DFT results

Nb2FeZn [P4/mmm] by LDA → DOS near E_F (about ±0.2 eV) 0.848 states/eV per atom, ⟨v_F⟩ 3.124 10⁵ m/s
Sc5HfLi4 [P4/mmm] by GGA-PBEsol → E_form 0.19 eV atom⁻¹
PuIn2 [Cmmm], +2.25% biaxial strain in the (100) plane by HSEsol (remark: not the ground state) → total magnetic moment per atom 0.00 Bohr magnetons per atom
Co2AgCu3 [P4/mmm] by GGA-PBEsol → lowest Γ-point phonon frequency excluding acoustic modes (imaginary reported as negative) 78.97 cm⁻¹
MgHfPtZn [P4_2/mmc] by HSEsol+SOC → DOS near E_F (about ±0.2 eV) 0.310 states/eV per atom
Ta4Pt3 [P6/mmm] by MACE-MPA-0 (machine-learned potential) → bulk elastic modulus 258 GPa
V2Fe3Al [P4/mmm] by WC → E_form -0.34 eV atom⁻¹
NbSn2S5Se [P3m1], -0.75% uniaxial strain along [11-20] by r2SCAN+rVV10 → V/N 22.2 A^3/atom
InGaPSb [P-4m2] by HSE → calculated energy band gap 0.44 eV
beta′-molybdenum trioxide, at 4.5 GPa by r²SCAN (remark: doubtful) → hole effective mass m_h* harmonically averaged over directions 2.313 m0
InGa3N4 [R3m] by SCAN+rVV10 → V/N 12.3 A^3/atom
Au2CdSiS2Se2 [Fmm2] by HSE → V/N 23.5 A^3/atom
Ga3NP2 [P3m1] by WC → E_form -0.21 eV atom⁻¹
InSH [Pm], -2% uniaxial strain along [001] by HSE06+D3 → calculated minimum direct band gap 2.755 eV, hole effective mass m_h* harmonically averaged over directions 2.585 m0, strain energy E_s 1.724 meV/atom, uniaxial stress (+ tensile, − compressive) -1.208 GPa
Ca2Co2O5 [P4/mmm] by r²SCAN (remark: not the ground state; doubtful) → c 7.345 Å
Ta2In3 [P4/m] by HSE → elastic tensor component C33 177.9 GPa, elastic tensor component C44 61.96 GPa, ν_VRH 0.328, v_L (polycrystal) 4.027 km s⁻¹, v_t (polycrystal) 2.038 km s⁻¹, elastic Debye temperature θ_D 251.1 K